C₁₂H₄At₄Se₂S₄ (P1̄) by rVV10 (remark: doubtful: the cell isn't fully relaxed) → volume 18.5 Å³ per atom
AgIn₂Ni (P3m1), under 4 GPa pressure by r2SCAN → volume 18.2 Å³ per atom
Ta4W (I4/m) by r2SCAN → lattice constant a 7.350 Å, lattice constant c 3.255 Å, density 17.14 g/cm³, mean distance to the nearest neighbour 2.782 Å
ordered Si₀.₅Ge₀.₄Sn₀.₁ (Imm2) by evGW0@r2SCAN → calculated smallest direct gap 0.596 eV
Ag3GaTe4 (I-42m) by r2SCAN+D3(BJ)-ATM → volume 30.3 Å³ per atom
W2CoNi4Cu (P4/mmm) by PBEsol → density of states within about 0.2 eV of the Fermi level 1.871 states/eV per atom
C₅H₆N₂O₅ (P1̄), +2.4% (001) biaxial strain by rVV10 → calculated smallest direct gap 2.569 eV
B₃N₄Sc (Amm2) by PET-OMat-S (machine-learned potential) → formation energy -0.79 eV per atom
Li2InGa4 (C2/m) by optB88-vdW → density of states within about 0.2 eV of the Fermi level 0.364 states/eV per atom
Co₃FeIn₄Ti₈ (P1), under 4 GPa pressure by LDA → density of states within about 0.4 eV of the Fermi level 0.895 states/eV per atom
Ru3Pt2PdNi6 (Pmm2) by SevenNet-l3i5 (machine-learned potential) (remark: without LO-TO splitting) → highest zone-center phonon 265 cm⁻¹
BrI₃Mg₄Te₂ (Cm) by HISS (remark: doubtful) → electron effective mass 0.34 electron masses
Al3B2Sb5 (I-4m2) by r2SCAN → calculated smallest direct gap 0.409 eV
C₈H₁₀N₂O₆ (P1), uniaxially strained by +2.4% along [100], zero transverse strain by r2SCAN+D3(BJ) → mean distance to the nearest neighbour 1.100 Å, shortest distance from H to its first shell of neighbours 0.977 Å, longest distance from H to its first shell of neighbours 1.097 Å
Ba₂InSn (Cm), uniaxial strain ε = -1.5% along [100] by r2SCAN → longest distance from In to its first shell of neighbours 2.943 Å, mean transverse strain 0.426 %
GeLi₂PbSe₄ (I4̄2m) by AM05 → volume 23.5 Å³ per atom
Au₆MgPt (I4/mmm) by MACE-MPA-0 (machine-learned potential) → bulk modulus 130 GPa
Co₂ReSi (Fm3̄m), using the MnCo₂Si cell parameters by HSE06 → calculated band gap 0.00 eV
HfNb₂S₈Ta (C2/m), +1% (100) biaxial strain by vdW-DF-C09 → calculated band gap 0.00 eV
AsFeNi₅ (P4/mmm) by HSE06 → density of states within about 0.2 eV of the Fermi level 0.179 states/eV per atom, spin polarisation near the Fermi level -4.94 %, largest spin moment on one atom 3.571 μB
Cr₂FeO₈Sr (P3̄m1) by HSE06 → spin polarisation near the Fermi level -100 %
ScInAl2N4 (C2/m) by PBEsol (remark: doubtful: two programs disagree under PBEsol) → hole mass (harmonic mean over directions) 0.527 m_e
Rh₃Y₂Zr₂ (R3̄m) by r2SCAN → formation energy -0.79 eV per atom
Ge₂Se₂SnTe₂ (C2/m), using the Ge₂PtSe₂Te₂ cell parameters by HSE06 → density of states within about 0.2 eV of the Fermi level 0.249 states/eV per atom